Calculated properties

[r²SCAN0] In2YKI6 in R3, No. 146, S-for-I substitution (S_I) (2-fold site), 1 out of 18: calculated gap between filled and empty levels = 1.944 eV, net spin moment of the cell = 1 μB, largest spin moment on one atom = 0.339 μB